Simulation summary

* non-crystalline InGaZnO4, O atom (bonded to 1 In, 1 Ga and 2 Zn; 3.68 Å from the defect) at an O vacancy holding one H (charge +1; as H on metal; the missing O was bonded to 2 In and 1 Zn; nearest metals In at 2.1 Å, In at 2.1 Å, Zn at 2.3 Å, Ga at 2.9 Å and Zn at 3.1 Å): HSE06 on r2SCAN geometries (remark: such values missed their lab check; a learned potential made the glass; the structure isn't a minimum in HSE06) oxygen-17 quadrupolar coupling C_Q -3.22 MHz